MACE-MPA-0 (machine-learned potential) predicts that Hf2AlO in P63/mmc has a bulk modulus B of 148 GPa.
DFT (LDA) predicts that Ta3ZrC4 in Pmmm has a mean atomic volume of 11.2 Å³/atom.
optPBE-vdW predicts that Rb2BiSbO4 in C2, monoclinic (-3% uniaxial strain along [100]) has a computed minimum direct energy gap of 2.027 eV.
DFT-HSE06 gives Cs2Li2Cd2Te3Se in C2 a density ρ of 4.819 g/cm3, a mean nearest-neighbour (NN) spacing of 2.977 Å, an a of 6.512 Å, a lattice constant b of 15.70 Å, a c-axis length of 6.514 Å and a β (conventional cell) of 90.45 °.